DFT results

| Compound | Symmetry | Case | Method | Remark | Result | observed |
|---|---|---|---|---|---|---|
| InAu2Ag3 | C2/m, No. 12 | - | r²SCAN | - | Fermi velocity (RMS average) 12.87 10⁵ m/s; ħω_p,a 8.56 eV; Drude plasma frequency for E ∥ b 8.19 eV; plasma frequency along the c axis 7.56 eV | - |
| CdCo4Sc(311) slab | F-43m, No. 216 | - | r²SCAN | - | surface formation energy 1.94 J/m² | - |
| K2ZnGeS4 | C2/c | - | HSE | - | atomic volume 27.8 Å³/atom | - |
| rock-salt ZrC | - | spin-orbit: if heavy | r²SCAN | - | r2SCAN square-wire resistivity ρ (w = 8 nm, T = 300 K, any SOC correction included) 46.4 micro-ohm cm | - |
| InCsAs4 | C2, No. 5 | temperature: 600, bands: hse06, carriers: electrons, doping: 19 | r²SCAN's bands fitted to HSE06's (with spin-orbit coupling) | - | E_CBM − E_VBM of the bands used (HSE06+SOC) 1.69 eV | - |
| TlBa2BiAsF5 | P3m1 | - | rev-vdW-DF2 | - | total magnetic moment per atom 0.00 μB per atom | - |
| Cu3Mg2Ge | R-3m, No. 166 | - | r²SCAN | - | calculated band gap E_g 0.00 eV | - |
| Pd5GeSb(102) slab | P4/mmm, No. 123 | - | r²SCAN+rVV10 | - | work function 4.74 eV | - |
| RuOCl4 | I4 | - | HSE06+D3 | - | atomic volume 23.9 Å³/atom | - |
| Cs4FeRuO6 | P2/c | - | r²SCAN+U | the magnetic order is undecided | total magnetic moment per atom 0.00 μB per atom | - |
| CuSi2O5 | Pnnm | - | r²SCAN | - | calculated band gap E_g 1.65 eV | - |
| ZrW3O8 | P3m1 | temperature: 300, mass of: Zr, mass: 183.8 | Boltzmann equation in r²SCAN+U, with Zr's mass set to 183.8 | - | Tr(κ_ph)/3 at room temperature from the phonon Boltzmann equation at the r2SCAN+U level, with one atomic species assigned a different mass 11.69 W m-1 K-1; κ_L along the highest-κ_L direction with one element's mass modified (BTE, r²SCAN+U, 300 K) 13.27 W m-1 K-1; minimum over directions of the lattice thermal conductivity κ_l at room temperature from r2SCAN+U Boltzmann transport with mass substitution on one element 8.53 W m-1 K-1; κ_L,max/κ_L,min at room temperature with the mass of one element modified (r²SCAN+U, BTE) 1.56; average isotopically pure lattice thermal conductivity at room temperature (BTE, r2SCAN+U, atomic mass of one element modified) 11.91 W m-1 K-1; mean relative phonon linewidth at room temperature (BTE, r2SCAN+U, one element's mass changed) 0.87 % | - |
| Ni3Ge2 | Pmmn | - | r²SCAN | - | total magnetic moment per atom 0.00 μB per atom | - |
| CdNa4P2 | Cc, No. 9 | - | G0W0 with spin-orbit coupling | - | calculated band gap E_g 1.46 eV | - |
| RuP(001) slab | P-1, No. 2 | - | r²SCAN | - | work function 4.66 eV | - |
| TaC(01-18) slab | R-3m, No. 166 | - | r²SCAN | - | work function 4.23 eV | TaC (Fm-3m): work function = 3.8 eV |
| NiMg4O5 | P-3m1, No. 164 | temperature: 300 | r²SCAN+U | without scattering by spins | average κ_L at room temperature without isotope scattering (r2SCAN+U, phonon BTE) 24.37 W m-1 K-1 | - |
| Bi8SnSe | R-3m, No. 166 | - | r²SCAN+rVV10 | - | hyperbolic window width ΔE 0.00 eV; chroma √(a*² + b*²) 1; perceptual lightness L* 98; red–green coordinate a* 0.00; b* 1; minimum plasma energy over polarizations 1.55 eV | - |
| Gd9Ti6TaO28 | P1 | - | r²SCAN | without LO-TO splitting | highest optical phonon frequency at Γ 853 cm-1 | - |
| Ti3PbO7 | P21/m, No. 11 | - | HSE | - | atomic volume 13.3 Å³/atom | - |
| Mo2K3O7 | I4/mmm, No. 139 | - | r²SCAN+rVV10, for the best-conducting or the mean polarisation | - | ħω_p of the lowest plasmon (most conductive polarisation or polarisation average) 1.50 eV | - |
| LaLu(BO3)2 | P-1 | - | r²SCAN | - | ΔH_f -3.31 eV per atom | - |
| AlBS3 | Cmc21, No. 36 | - | HSE06+D3 | - | calculated direct gap E_g^dir 1.68 eV; mass density 2.67 g/cm3; energy relative to the most stable decomposition products 71 meV atom⁻¹ | - |
| Be2N3H3B2F4 | R3, No. 146 | - | HSE06 with spin-orbit coupling where it matters, averaged at 300 K, over all directions | - | HSE06 mean hole effective mass m_h* 0.96 mₑ | - |
| Be4SiAs2Se3 | I-4m2, No. 119 | temperature: 300 | Boltzmann equation in r²SCAN | - | average lattice thermal conductivity at room temperature (r2SCAN) 74.4 W m-1 K-1; 300 K lattice thermal conductivity (LTC) in the lowest-κ direction from r2SCAN Boltzmann transport calculations 49.81 W m-1 K-1; max-to-min anisotropy ratio of the phonon thermal conductivity at room temperature from r²SCAN BTE calculations 1.74; average phonon broadening relative to mode frequency at room temperature from the BTE with the r2SCAN functional 0.23 %; fraction of the phonon thermal conductivity carried by interband tunneling at room temperature (r2SCAN BTE) 0.21 % | - |
| InPtDy(30-32) slab | P-62m, No. 189 | - | r²SCAN | - | surface formation energy 1.23 J/m² | - |
| ScBiS3 | R3m, No. 160 | - | HSE | - | calculated direct gap E_g^dir 2.05 eV | - |
| InTl2 | P63/mmc, No. 194 | - | phonons alone in PBEsol, at 300 K, with spin-orbit coupling | - | electron-phonon resistivity at room temperature (SOC included) 19.89 micro-ohm cm; electron mean free path λ at room temperature (with SOC) 5.9 nm | - |
| ThInKCl6 | P-6, No. 174 | - | r²SCAN+rVV10 | - | total magnetic moment per atom 0.00 μB per atom | - |
| Ga3Ir3P4 | Im-3m, No. 229 | - | r²SCAN | - | K_0 178 GPa | - |
| Bi2Y6CsTe5 | P3m1, No. 156 | - | r²SCAN | - | atomic volume 32.8 Å³/atom | - |
| SnBaGe | P21/c, No. 14 | - | r²SCAN | - | total magnetic moment per atom 0.00 μB per atom | - |